{"formula": "gas-phase dissociative electron attachment e⁻ + NbF4(NHtBu) → NbF3(NHtBu) + F⁻", "xc": "r2SCAN-D4//ωB97X-D3(BJ)", "remark": "not checked against measurements", "thermochemical threshold energy at 0 K [eV]": 2.15}
{"formula": "gas-phase dissociative ionization e⁻ + GeCl3(SMe) → GeCl2(SMe) + Cl⁺ + 2 e⁻", "xc": "CCSD(T)//ωB97X-D3(BJ)", "remark": "not checked against measurements", "thermochemical threshold energy at 0 K [eV]": 16.74}
{"formula": "gas-phase ion-pair formation e⁻ + Hf(CF3)(NMe2)3 → Hf(NMe2)3⁺ + CF3⁻ + e⁻", "xc": "r2SCAN-D4//ωB97X-D3(BJ)", "remark": "not checked against measurements", "thermochemical threshold energy at 0 K [eV]": 7.27}
{"formula": "reaction TiCl4(AsH3)(g) + e⁻ → TiCl3(AsH3)⁻(g) + Cl(g)", "xc": "CCSD(T)//ωB97X-D3(BJ)", "remark": "not checked against measurements; a large triples correction", "thermochemical threshold energy at 0 K [eV]": 1.64}
{"formula": "the gas-phase dissociative electron attachment e⁻ + BMe2(hfac) → BMe2 + hfac⁻", "case": "hfac: hexafluoroacetylacetonato", "xc": "B2GP-PLYP-D3(BJ)//ωB97X-D3(BJ)", "remark": "not checked against measurements", "thermochemical threshold energy at 0 K [eV]": 1.55}
{"formula": "gas-phase dissociative electron attachment e⁻ + Ni(EtCp)H → NiH + EtCp⁻", "xc": "CCSD(T)//ωB97X-D3(BJ)", "remark": "not checked against measurements", "thermochemical threshold energy at 0 K [eV]": 1.42}
{"formula": "gas-phase ion-pair formation e⁻ + ZnMe(NC4H8) → Zn(NC4H8)⁺ + CH3⁻ + e⁻", "case": "ligand: pyrrolidino", "xc": "CCSD(T)//ωB97X-D3(BJ)", "remark": "not checked against measurements", "thermochemical threshold energy at 0 K [eV]": 10.40}
{"formula": "gas-phase dissociative electron attachment e⁻ + Ti(C5Me5)H3 → Ti(C5Me5)H2⁻ + H", "xc": "r2SCAN-D4//ωB97X-D3(BJ)", "remark": "not checked against measurements", "thermochemical threshold energy at 0 K [eV]": 1.76}
{"formula": "gas-phase dissociative ionization e⁻ + VCp(OH) → VCp + OH⁺ + 2 e⁻", "xc": "PBE0-D3(BJ)//ωB97X-D3(BJ)", "remark": "not checked against measurements", "thermochemical threshold energy at 0 K [eV]": 18.24}
{"formula": "gas-phase dissociative ionization e⁻ + SiF(NMe2)3 → SiF(NMe2)2 + NMe2⁺ (rearranged) + 2 e⁻", "xc": "r2SCAN-D4//ωB97X-D3(BJ)", "remark": "not checked against measurements", "thermochemical threshold energy at 0 K [eV]": 9.95}
{"formula": "gas-phase dissociative ionization e⁻ + ScH(iPr)2 → Sc(iPr)2 + H⁺ + 2 e⁻", "xc": "ωB97M-V//ωB97X-D3(BJ)", "remark": "not checked against measurements", "thermochemical threshold energy at 0 K [eV]": 16.79}
{"formula": "gas-phase dissociative ionization e⁻ + NbCl5(NMe3) → NbCl4(NMe3) + Cl⁺ + 2 e⁻", "xc": "r2SCAN-D4//ωB97X-D3(BJ)", "remark": "not checked against measurements", "thermochemical threshold energy at 0 K [eV]": 16.00}
{"formula": "gas-phase dissociative ionization e⁻ + GeMe3Et → GeMe3⁺ + C2H5 + 2 e⁻", "xc": "CCSD(T)//ωB97X-D3(BJ)", "remark": "not checked against measurements", "thermochemical threshold energy at 0 K [eV]": 9.67}
{"formula": "gas-phase dissociative ionization e⁻ + InMe2(dmp) → InMe2⁺ + dmp + 2 e⁻", "case": "dmp: 3-dimethylaminopropyl", "xc": "CCSD(T)//ωB97X-D3(BJ)", "remark": "not checked against measurements", "thermochemical threshold energy at 0 K [eV]": 9.22}
{"formula": "gas-phase dissociative electron attachment e⁻ + ScCl3(PMe3) → ScCl2(PMe3)⁻ + Cl", "xc": "PBE0-D3(BJ)//ωB97X-D3(BJ)", "remark": "not checked against measurements", "thermochemical threshold energy at 0 K [eV]": 4.83}
{"formula": "gas-phase dissociative ionization e⁻ + MnCp(CO)(N2) → Mn(CO)(N2) + Cp⁺ + 2 e⁻", "xc": "B2GP-PLYP-D3(BJ)//ωB97X-D3(BJ)", "remark": "not checked against measurements; a ground state's spin is unsure; spin-contaminated", "thermochemical threshold energy at 0 K [eV]": 11.60}
{"formula": "gas-phase ion-pair formation e⁻ + NbCl5(NCMe) → NbCl5⁻ + MeCN⁺ + e⁻", "case": "NCMe: acetonitrile", "xc": "PBE0-D3(BJ)//ωB97X-D3(BJ)", "remark": "not checked against measurements", "thermochemical threshold energy at 0 K [eV]": 9.37}
{"formula": "gas-phase dissociative electron attachment e⁻ + InCl2(hfac) → InCl2⁻ + hfac", "case": "hfac: hexafluoroacetylacetonato", "xc": "ωB97M-V//ωB97X-D3(BJ)", "remark": "not checked against measurements", "thermochemical threshold energy at 0 K [eV]": 0.48}
{"formula": "the gas-phase dissociative ionization e⁻ + AsH2(SMe) → AsH2 + SMe⁺ (rearranged) + 2 e⁻", "xc": "r2SCAN-D4//ωB97X-D3(BJ)", "remark": "not checked against measurements", "thermochemical threshold energy at 0 K [eV]": 10.35}
{"formula": "gas-phase dissociative ionization e⁻ + BMe2(dmae) → BMe(dmae)⁺ + CH3 + 2 e⁻", "case": "dmae: 2-dimethylaminoethoxo", "xc": "ωB97M-V//ωB97X-D3(BJ)", "remark": "not checked against measurements", "thermochemical threshold energy at 0 K [eV]": 7.80}
{"formula": "the gas-phase dissociative ionization e⁻ + Ge(allyl)Me3 → GeMe3 + allyl⁺ + 2 e⁻", "xc": "CCSD(T)//ωB97X-D3(BJ)", "remark": "not checked against measurements", "thermochemical threshold energy at 0 K [eV]": 10.97}
{"formula": "gas-phase dissociative ionization e⁻ + Ru(vtms)(CO)4 → Ru(vtms)(CO)3⁺ + CO + 2 e⁻", "case": "vtms: vinyltrimethylsilane", "xc": "B2GP-PLYP-D3(BJ)//ωB97X-D3(BJ)", "remark": "not checked against measurements", "thermochemical threshold energy at 0 K [eV]": 8.65}
{"formula": "gas-phase dissociative ionization e⁻ + Zr(vinyl)4 → Zr(vinyl)3⁺ (rearranged) + C2H3 + 2 e⁻", "xc": "CCSD(T)//ωB97X-D3(BJ)", "remark": "not checked against measurements", "thermochemical threshold energy at 0 K [eV]": 9.14}
{"formula": "the gas-phase ion-pair formation e⁻ + BMe2(Me-amd) → BMe(Me-amd)⁺ + CH3⁻ + e⁻", "case": "Me-amd: N,N'-dimethylacetamidinato", "xc": "PBE0-D3(BJ)//ωB97X-D3(BJ)", "remark": "not checked against measurements", "thermochemical threshold energy at 0 K [eV]": 8.52}